Simulation summary

vdW-DF3-opt2 predicts that cubic W3Ta5 (space group Im-3m) has a bulk modulus B0 of 239 GPa.